Ag1 In1 Mg2 S4 [Cm], (0 1 0) facet, film thickness 10.1 Å | r2SCAN+D4 | IP 5.69 eV